{"formula": "the aqueous cleavage of the Si-N bond of SiF3-NHSi(CH3)3 (a cluster model of SiCN) by OH⁻", "case": "3 further explicit waters, etchant at 1 mol/L, associative path", "xc": "r²SCAN-D4/SMD//B3LYP-D4", "remark": "this method missed its lab check; another path, with a much lower barrier, may be taken instead; ωB97M-V's Si-N barriers are far below those from measured etch rates", "Gibbs energy barrier at 25 °C (largest rise from the reactants or any minimum reached first) [kJ/mol]": 39.6, "log10 of the Eyring rate per bond in s⁻¹ (25 °C, 1 mol/L of etchant)": 5.9}
{"formula": "oxidation of the Si–H bond in the silicon cluster model Si(SiH3)2(OH)–H by aqueous H2SO5", "case": "stepwise oxidation mechanism, with 3 additional explicit waters, etchant as a preformed complex at 1 M", "xc": "PBE0-D3(BJ)/SMD//B3LYP-D4", "remark": "this method missed its lab check", "Gibbs energy barrier at 25 °C (largest rise from the reactants or any minimum reached first) [kJ/mol]": 104.1, "log10 of the Eyring rate per bond in s⁻¹ (25 °C, 1 mol/L of preassociated etchant)": -5.4}
{"formula": "aqueous Si(OH)2F-OSi(OH)3 + HF2⁻ reaction (Si–O cleavage, SiO2 cluster model)", "case": "microsolvated by 6 extra waters, 1 mol/L etchant, associative route, not the most favorable path found", "xc": "ωB97M-V/SMD//B3LYP-D4", "remark": "this method missed its lab check", "Gibbs energy barrier at 25 °C (largest rise from the reactants or any minimum reached first) [kJ/mol]": 35.4}
{"formula": "the aqueous cleavage of the In-P bond of In(OH)2(H2O)-PH2 (a cluster model of InP) by HF", "case": "2 further explicit waters, etchant at 1 mol/L, a path on which the metal first binds the new group", "xc": "ωB97M-V/C-PCM//B3LYP-D4", "remark": "this method missed its lab check; the metal has fewer neighbors than in many solids, so may react far more easily than its film; the metal may hold too few waters; ωB97M-V's barriers on metals are below measured ones", "Gibbs energy barrier at 25 °C (largest rise from the reactants or any minimum reached first, even off the path) [kJ/mol]": 98.2, "log10 of the Eyring rate per bond in s⁻¹ (25 °C, 1 mol/L of etchant)": -4.4}
{"formula": "the aqueous cleavage of the In-As bond of In(OH)2(H2O)-AsH2 (a cluster model of InAs) by OH⁻", "case": "2 further explicit waters, etchant at 1 mol/L, an alternative to the lowest path found, hydrolysis", "xc": "LC-ωPBE-D3(BJ)/SMD//B3LYP-D4", "remark": "this method missed its lab check; a structure keeps a stray imaginary mode; the vibrations don't confirm a saddle; the metal has fewer neighbors than in many solids, so may react far more easily than its film; the metal may hold too few waters; ωB97M-V's barriers on metals are below measured ones", "Gibbs energy barrier at 25 °C (largest rise from the reactants or any minimum reached first) [kJ/mol]": 116.6}
{"formula": "aqueous Si-Si bond oxidation reaction Si(SiH3)F2-SiH3 + H2O2 (cluster model of silicon)", "case": "microsolvated by 4 additional H2O, c(etchant) = 1 mol/L, oxidation in multiple steps", "xc": "PBE0-D3(BJ)/SMD//B3LYP-D4", "remark": "this method missed its lab check", "Gibbs energy barrier at 25 °C (largest rise from the reactants or any minimum reached first) [kJ/mol]": 45.7, "log10 of the Eyring rate per bond in s⁻¹ (25 °C, 1 mol/L of etchant)": 4.8}
{"formula": "Ti-O cleavage reaction in the wet etch of Ti silicate by aqueous OH⁻ (model cluster Ti(OSiH3)2(OH)-OSiH3)", "case": "microsolvated by 3 additional H2O, c(etchant) = 1 mol/L, bond hydrolysis", "xc": "ωB97M-V/C-PCM//B3LYP-D4", "remark": "this method missed its lab check; the metal has fewer neighbors than in many solids, so may react far more easily than its film; the metal may hold too few waters; ωB97M-V's barriers on metals are below measured ones; forms with a further bridge, which can be much lower, were left out", "Gibbs energy barrier at 25 °C (largest rise from the reactants or any minimum reached first) [kJ/mol]": 21.6, "log10 of the Eyring rate per bond in s⁻¹ (25 °C, 1 mol/L of etchant)": 9.0}
{"formula": "the aqueous oxidation of the Si-C bond of Si(OH)F2-CH2SiH3 (a cluster model of SiC or SiCO) by H2SO5", "case": "3 further explicit waters, etchant at 1 mol/L, its parts already together, multistep oxidation", "xc": "r²SCAN-D4/SMD//B3LYP-D4", "remark": "this method missed its lab check", "Gibbs energy barrier at 25 °C (largest rise from the reactants or any minimum reached first) [kJ/mol]": 87.3, "log10 of the Eyring rate per bond in s⁻¹ (25 °C, 1 mol/L of preassociated etchant)": -2.5}